[r2SCAN] cubic Na-Li-Ba-Sn compound NaLiBaSn in F-43m, #216: computed band gap with spin-orbit coupling = 0.00 eV
[r²SCAN+rVV10] trigonal magnesium titanium sulfide (MgTi3S6) in P-3m1, #164: interband ε2 (3 eV) = 7.4, interband ε2 (5 eV) = 8.6
[r2SCAN] orthorhombic Sr-Ir-Ag-Al compound Sr2IrAgAl4 in Amm2, #38: elastic constant (C11) = 101 GPa, elastic constant (C12) = 42.8 GPa, elastic constant (C13) = 28.9 GPa, elastic constant (C22) = 139 GPa, elastic constant (C23) = 23.6 GPa, elastic constant (C33) = 78.0 GPa
[r2SCAN] tetragonal Ti-Ni-Cu compound Ti2NiCu in P4/mmm, #123: plasma frequency = 3.69 eV, rms Fermi velocity = 2.82 ×10⁵ m/s, resistivity times mean free path = 11.4 ×10⁻¹⁶ Ω m², lowest plasma frequency = 2.96 eV, highest plasma frequency = 4.01 eV, resistivity times mean free path along best axis = 9.75 ×10⁻¹⁶ Ω m²
[r2SCAN] hexagonal Mg4Pt2GeSi in P-6m2, #187: colour CIELAB (L*) = 76, colour CIELAB (a*) = -1, colour CIELAB (b*) = 2, colour CIELAB (C*) = 2
[r²SCAN+rVV10] orthorhombic GdO(IO3) in Pca21, #29: formation energy = -1.91 eV/atom
[r²SCAN+rVV10] triclinic C20H14O10Zn in P-1, #2: field gradient Vzz (Zn) = 5.21 ×10²¹ V/m², field gradient's asymmetry (Zn) = 0.41, quadrupole coupling size (Zn) = 15.4 MHz, highest NQR line (Zn) = 4.47 MHz
[r2SCAN] orthorhombic Sc4PN2 in Cmcm, #63: shear modulus = 98.6 GPa, Young's modulus = 241 GPa, Poisson ratio = 0.22, density = 3.90 g/cm³, hydrostatic bulk modulus = 144 GPa, universal anisotropy index = 0.10
[HSE06] trigonal rubidium copper vanadium chloride (Rb2CuVCl6) in P-3m1, #164: computed least direct gap = 1.71 eV
[r²SCAN+rVV10] CaIn5Bi2 in Pbam: mean Bader charge (Ca) = 1.35 e, mean Bader charge (In) = -0.03 e, mean Bader charge (Bi) = -0.60 e
[r²SCAN with spin–orbit coupling] monoclinic potassium calcium chloride (K2Ca3Cl8) in C2/m, #12: valence spin splitting = 0.00 meV, valence spin splitting coefficient α = 0.00 eV Å, conduction spin splitting = 0.00 meV, conduction spin splitting coefficient α = 0.00 eV Å
[r²SCAN+U] triclinic V5W(PO4)6 in P1, #1: formation energy = -2.48 eV/atom
[r2SCAN] tetragonal strontium iridium phosphide (SrIr4P3) in P4/mmm, #123: mean Bader basin volume (Sr) = 18.1 Å³, mean Bader basin volume (Ir) = 17.7 Å³, mean Bader basin volume (P) = 15.4 Å³
[r2SCAN] hexagonal Zr4BiSbAs2 in P-6m2, #187: interband ε2 (0.5 eV) = 54, interband ε2 (0.75 eV) = 40, interband ε2 (1 eV) = 32, interband ε2 (1.25 eV) = 28, interband ε2 (1.5 eV) = 20, interband ε2 (2 eV) = 17
[r2SCAN] Sc4AuAl3 in P4/mmm: volume = 19.3 Å³/atom
[r2SCAN] SrMnAgP in P4/nmm: bulk modulus = 50 GPa
[r²SCAN+rVV10] orthorhombic LaBi3O4Br4 in Amm2, #38: hole mass (along a) = 1.6 m_e, hole mass (along b) = 1.6 m_e, hole mass (along c) = 4.4 m_e
[r²SCAN+rVV10] orthorhombic La7GeP5 in Cmcm, #63: magnetic moment = 0.06 μB/atom
[r2SCAN] orthorhombic strontium erbium sulfide (SrEr2S4) in Pnma, #62: electron effective mass = 0.51 m_e
[r²SCAN+rVV10] orthorhombic cesium samarium silver sulfide (CsSm2AgS4) in Cmcm, #63 (remark: 4f levels left out): energy above hull = 5 meV/atom, density = 5.31 g/cm³
[r2SCAN] VRu6Ga5 in Immm: electrons per atom (filled shells, V 3d) = 3.6, band centre from the Fermi level (filled shells, V 3d) = -2.56 eV, electrons per atom (filled shells, Ru 4d) = 7.4, band centre from the Fermi level (filled shells, Ru 4d) = -2.23 eV, electrons per atom (filled shells, Ga 4s) = 1.0, band centre from the Fermi level (filled shells, Ga 4s) = -7.49 eV
[r2SCAN] monoclinic lanthanum cobalt germanide (La3Co4Ge4) in C2/m, #12: resistivity times mean free path along worst axis = 106 ×10⁻¹⁶ Ω m²
[r²SCAN+U] triclinic lithium tungsten oxide (Li7W5O16) in P1, #1: electrons per atom (filled shells, W 5d) = 3.3, band centre from the valence band top (filled shells, W 5d) = -4.83 eV, electrons per atom (filled shells, O 2p) = 5.0, band centre from the valence band top (filled shells, O 2p) = -4.17 eV
[r²SCAN+U shifted to the HSE06 gap] monoclinic strontium cobalt oxide (Sr6Co4O13) in C2/m, #12: refractive index at 589 nm (along a) = 2.52, refractive index at 589 nm (along c) = 3.09, refractive index at 589 nm (along b) = 3.29